An ordered monolayer of the carboxylic acid C19H38O2 (R-COOH → RCOO* + ½ H2, R = octadecyl) on adsorbate-free Cu(111) surface (grafting density 3.64 molecules/nm², 1 per simulation cell) was studied in rev-vdW-DF2 (remark: this kind of calculation missed its lab check; such changes were mostly too negative), where its change in work function on coating equals -0.91 eV.